Computed values

compound	space group	case	theory	result
Ba$_{2}$CaNbO$_{6}$H	Cm	-	r2SCAN meta-GGA	volume 14.2 Å³ per atom
ReVO$_{6}$	P1	-	r2SCAN meta-GGA	energy above competing phases 37 meV/atom
Cd$_{3}$AsI$_{3}$	Pm	-	r²SCAN+rVV10	density 5.13 g/cm³; energy above competing phases 15 meV/atom; cohesive energy 2.13 eV/atom
PdLi$_{2}$S$_{2}$	Immm	-	r²SCAN+rVV10	net moment 0.00 μB per atom
Mo$_{2}$WSe$_{6}$	P-6m2	-	r²SCAN+D4	density 7.31 g/cm³; energy above competing phases 7 meV/atom
HfSe$_{2}$I$_{2}$	C2/m	-	r²SCAN+rVV10	static permittivity 7.9
AlWSc$_{2}$C$_{2}$	P6$_{3}$/mmc	-	r2SCAN meta-GGA	width of the hyperbolic range of photon energy 0.09 eV; chroma C* 4; lightness L* 76; redness a* -2; yellowness b* 4; least plasma energy over polarisations 1.64 eV
AgNa$_{2}$KO$_{2}$	Pnnm	-	r2SCAN meta-GGA	share of the lattice thermal conductivity that is tunnelling between modes in r2SCAN at 300 K 8 %; ratio of the best direction's lattice thermal conductivity to the worst's at 300 K by the Boltzmann equation in r2SCAN 1.28; lattice thermal conductivity in its worst direction at 300 K by the Boltzmann equation in r2SCAN 2.30 W/(m K); lattice thermal conductivity in its best direction at 300 K by the Boltzmann equation in r2SCAN 2.95 W/(m K); free path beyond which half of the heat is carried at 300 K by the Boltzmann equation in r2SCAN 12.9 nm; mean lattice thermal conductivity with one isotope of each element at 300 K by the Boltzmann equation in r2SCAN 2.72 W/(m K)
AgPd$_{2}$Ca$_{2}$	Immm	-	phonons alone in r²SCAN, at 300 K	mean free path of electrons at 300 K in r2SCAN 25.2 nm
CaB$_{2}$C$_{4}$	Amm2	-	a calculation of effective masses (r²SCAN on HSE06's structure, without spin-orbit coupling)	mean hole mass 0.31 mₑ; density-of-states mass of the electrons 0.13 mₑ; electron mass in the lightest direction 0.06 mₑ; electron mass in the heaviest direction 0.36 mₑ; electrons' distance to the next band at their edge 1.75 eV; density-of-states mass of the holes 0.59 mₑ
Zn$_{2}$Ba$_{3}$As$_{4}$	C2/m	-	r2SCAN meta-GGA	net moment 0.00 μB per atom
GaMgGe	P4/nmm	-	r2SCAN meta-GGA	volume 19.8 Å³ per atom
cubic K$_{2}$TeCl$_{6}$	Fm-3m	gap: HSE06, wavelength: 589, thickness: 500	r²SCAN+rVV10 with independent particles and HSE06's gap, at 589 nm	refractive index at 589 nm 2.11; birefringence at 589 nm 0.000
Ga$_{2}$YLa$_{2}$	P4/mbm	-	r2SCAN meta-GGA	theoretical band gap 0.00 eV
Nb3TcCo2	Fmm2	-	linear response in PBEsol	electron-phonon coupling λ 0.72
delafossite GaCuO$_{2}$	R-3m	-	an optimally tuned hybrid (PBE-based, with a spin-orbit correction)	theoretical excess of the least direct gap over the band gap, by the optimally tuned hybrid 1.36 eV